{"formula": "trigonal Hg2Cd3MgTe6", "sg": "No. 156", "xc": "MACE-MPA-0 (machine-learned potential)", "Hill-averaged shear modulus G_H [GPa]": 12.21, "E_VRH [GPa]": 32.63, "C11 [GPa]": 51.54, "C12 [GPa]": 28.52, "C13 [GPa]": 20.36, "C33 [GPa]": 57.36}
{"formula": "trigonal AlGaInN3", "sg": "No. 156", "xc": "PET-MAD-S 1.6+D3(BJ) (machine-learned potential)", "Hill-averaged shear modulus G_H [GPa]": 87.73, "E_VRH [GPa]": 226.3, "C11 [GPa]": 319.7, "C12 [GPa]": 111.9, "C13 [GPa]": 91.61, "C33 [GPa]": 390.0}
{"formula": "orthorhombic ordered Ba0.5Sr0.25Ca0.25", "sg": "No. 47", "xc": "PET-MAD-S 1.6 (machine-learned potential)", "Hill-averaged shear modulus G_H [GPa]": 6.56, "E_VRH [GPa]": 16.62, "polycrystalline Poisson's ratio ν (Hill average)": 0.268, "polycrystalline longitudinal sound velocity [km s⁻¹]": 2.619, "isotropic aggregate V_S [km s⁻¹]": 1.476, "Debye temperature (elastic) [K]": 128.1}
{"formula": "orthorhombic Pt4CrHf", "sg": "No. 47", "xc": "PET-OMat-S (machine-learned potential)", "remark": "not the ground state", "Hill-averaged shear modulus G_H [GPa]": 80.29, "E_VRH [GPa]": 213.8, "polycrystalline Poisson's ratio ν (Hill average)": 0.332, "polycrystalline longitudinal sound velocity [km s⁻¹]": 4.264, "isotropic aggregate V_S [km s⁻¹]": 2.141, "Debye temperature (elastic) [K]": 283.9}
{"formula": "MgAu4Sn", "sg": "F-43m", "xc": "MACE-MPA-0 (machine-learned potential)", "Hill-averaged shear modulus G_H [GPa]": 8.35, "E_VRH [GPa]": 24.25, "C11 [GPa]": 88.80, "C12 [GPa]": 82.10, "C44 [GPa]": 15.13, "polycrystalline Poisson's ratio ν (Hill average)": 0.452}
{"formula": "monoclinic ordered LaAlSe1.5S0.5", "sg": "No. 6", "xc": "DFT (PBEsol)", "Hill-averaged shear modulus G_H [GPa]": 41.60, "E_VRH [GPa]": 102.9, "highest Γ-point phonon frequency of the simulation cell [1/cm]": 338.7, "polycrystalline Poisson's ratio ν (Hill average)": 0.236, "polycrystalline longitudinal sound velocity [km s⁻¹]": 4.682, "isotropic aggregate V_S [km s⁻¹]": 2.751}
{"formula": "B1 CsI", "xc": "DFT-LDA", "Hill-averaged shear modulus G_H [GPa]": 5.16, "E_VRH [GPa]": 13.73, "energy per atom referenced to the CsCl-type structure [meV atom⁻¹]": 38.22, "polycrystalline Poisson's ratio ν (Hill average)": 0.330, "polycrystalline longitudinal sound velocity [km s⁻¹]": 2.207, "observed": "CsI (CsCl type, Pm-3m): Poisson's ratio 0.26, longitudinal speed of sound 2.225 km/s (286 K, Hill average from single-crystal constants, ultrasonic pulse); CsI (Pm-3m): Young's modulus 18 GPa; CsI (cubic, Pm-3m): shear modulus 7.1 GPa (293 K, polycrystalline average calculated from single-crystal elastic data)"}
{"formula": "monoclinic HgCu2GeS2Te2", "sg": "No. 5", "xc": "DFT (PBEsol)", "Hill-averaged shear modulus G_H [GPa]": 24.27, "E_VRH [GPa]": 64.66, "polycrystalline Poisson's ratio ν (Hill average)": 0.332, "polycrystalline longitudinal sound velocity [km s⁻¹]": 3.889, "isotropic aggregate V_S [km s⁻¹]": 1.950, "Debye temperature (elastic) [K]": 227.7}
{"formula": "Te2O2I7F", "sg": "P1", "xc": "rVV10", "Hill-averaged shear modulus G_H [GPa]": 4.07, "E_VRH [GPa]": 10.88, "polycrystalline Poisson's ratio ν (Hill average)": 0.336, "polycrystalline longitudinal sound velocity [km s⁻¹]": 1.910, "isotropic aggregate V_S [km s⁻¹]": 0.950}
{"formula": "monoclinic BiLaLi2Te4", "sg": "No. 10", "xc": "PET-MAD-S 1.6 (machine-learned potential)", "Hill-averaged shear modulus G_H [GPa]": 17.44, "E_VRH [GPa]": 44.42, "polycrystalline Poisson's ratio ν (Hill average)": 0.274, "polycrystalline longitudinal sound velocity [km s⁻¹]": 3.075, "isotropic aggregate V_S [km s⁻¹]": 1.716, "Debye temperature (elastic) [K]": 181.9}
{"formula": "cubic Ag5Ca", "sg": "No. 216", "xc": "MACE-MPA-0 (machine-learned potential)", "Hill-averaged shear modulus G_H [GPa]": 23.72, "E_VRH [GPa]": 62.85, "C11 [GPa]": 83.36, "C12 [GPa]": 48.16, "C44 [GPa]": 28.96, "polycrystalline Poisson's ratio ν (Hill average)": 0.325}
{"formula": "cubic TaZrK2O6", "sg": "No. 225", "xc": "SevenNet-l3i5 (machine-learned potential)", "Hill-averaged shear modulus G_H [GPa]": 72.89, "E_VRH [GPa]": 189.5, "C11 [GPa]": 312.7, "C12 [GPa]": 80.16, "C44 [GPa]": 52.82, "polycrystalline Poisson's ratio ν (Hill average)": 0.300}
{"formula": "rhombohedral NiLiTe2", "sg": "No. 166", "xc": "SevenNet-l3i5 (machine-learned potential)", "Hill-averaged shear modulus G_H [GPa]": 13.83, "E_VRH [GPa]": 37.18, "C11 [GPa]": 67.32, "C12 [GPa]": 33.40, "C13 [GPa]": 30.48, "C33 [GPa]": 44.58}
{"formula": "pyrite-type RuTe2", "case": "at 2 GPa", "xc": "DFT (PBEsol)", "Hill-averaged shear modulus G_H [GPa]": 86.41, "E_VRH [GPa]": 215.6, "C11 [GPa]": 290.3, "C12 [GPa]": 68.35, "C44 [GPa]": 73.04, "polycrystalline Poisson's ratio ν (Hill average)": 0.247}
{"formula": "Au2HgSnS3Te", "sg": "Cm", "xc": "PET-MAD-S 1.6 (machine-learned potential)", "Hill-averaged shear modulus G_H [GPa]": 9.18, "E_VRH [GPa]": 24.52, "polycrystalline Poisson's ratio ν (Hill average)": 0.335, "polycrystalline longitudinal sound velocity [km s⁻¹]": 2.260, "isotropic aggregate V_S [km s⁻¹]": 1.125, "Debye temperature (elastic) [K]": 125.6}
{"formula": "tetragonal GaPdRh2", "sg": "No. 139", "xc": "PET-MAD-S 1.6 (machine-learned potential)", "Hill-averaged shear modulus G_H [GPa]": 43.41, "E_VRH [GPa]": 121.3, "C11 [GPa]": 213.6, "C12 [GPa]": 198.6, "C13 [GPa]": 176.8, "C33 [GPa]": 231.9}
{"formula": "orthorhombic MgCaSrAsSb", "sg": "No. 36", "xc": "DFT (PBEsol)", "Hill-averaged shear modulus G_H [GPa]": 24.67, "E_VRH [GPa]": 61.40, "polycrystalline Poisson's ratio ν (Hill average)": 0.244, "polycrystalline longitudinal sound velocity [km s⁻¹]": 4.250, "isotropic aggregate V_S [km s⁻¹]": 2.472, "Debye temperature (elastic) [K]": 266.7}
{"formula": "trigonal CdPb2Se2Te", "sg": "No. 156", "xc": "DFT-LDA", "Hill-averaged shear modulus G_H [GPa]": 24.84, "E_VRH [GPa]": 65.45, "C11 [GPa]": 93.61, "C12 [GPa]": 41.67, "C13 [GPa]": 47.02, "C33 [GPa]": 79.89}
{"formula": "tetragonal NbMg4S5", "sg": "No. 87", "xc": "MACE-MPA-0 (machine-learned potential)", "Hill-averaged shear modulus G_H [GPa]": 38.10, "E_VRH [GPa]": 99.21, "C11 [GPa]": 142.5, "C12 [GPa]": 55.90, "C13 [GPa]": 51.10, "C33 [GPa]": 150.4}
{"formula": "trigonal ordered Cd0.125Hg0.375Zn0.5Te", "sg": "No. 156", "xc": "Stillinger-Weber (force field)", "Hill-averaged shear modulus G_H [GPa]": 18.07, "E_VRH [GPa]": 48.19, "C11 [GPa]": 78.88, "C12 [GPa]": 38.19, "C13 [GPa]": 32.41, "C33 [GPa]": 71.57}
{"formula": "monoclinic ordered In0.75Ga0.25As0.25Sb0.75", "sg": "No. 6", "xc": "PET-OMat-S (machine-learned potential)", "Hill-averaged shear modulus G_H [GPa]": 19.90, "E_VRH [GPa]": 51.62, "polycrystalline Poisson's ratio ν (Hill average)": 0.297, "estimated Vickers hardness (empirical correlation) [GPa]": 3.005, "polycrystalline longitudinal sound velocity [km s⁻¹]": 3.590, "isotropic aggregate V_S [km s⁻¹]": 1.930}
{"formula": "GaAlBSb3", "sg": "Imm2", "xc": "DFT (PBEsol)", "Hill-averaged shear modulus G_H [GPa]": 35.92, "E_VRH [GPa]": 90.80, "polycrystalline Poisson's ratio ν (Hill average)": 0.264, "estimated Vickers hardness (empirical correlation) [GPa]": 5.424, "polycrystalline longitudinal sound velocity [km s⁻¹]": 4.615, "isotropic aggregate V_S [km s⁻¹]": 2.614}
{"formula": "tetragonal CaCs2I2Cl2", "sg": "No. 139", "xc": "PET-MAD-S 1.6 (machine-learned potential)", "Hill-averaged shear modulus G_H [GPa]": 6.02, "E_VRH [GPa]": 15.66, "C11 [GPa]": 27.81, "C12 [GPa]": 0.83, "C13 [GPa]": 7.71, "C33 [GPa]": 31.41}
{"formula": "orthorhombic PdPtZr2Si2", "sg": "No. 31", "xc": "r2SCAN meta-GGA", "Hill-averaged shear modulus G_H [GPa]": 103.9, "E_VRH [GPa]": 262.3, "polycrystalline Poisson's ratio ν (Hill average)": 0.263, "polycrystalline longitudinal sound velocity [km s⁻¹]": 5.946, "isotropic aggregate V_S [km s⁻¹]": 3.374, "Debye temperature (elastic) [K]": 439.8}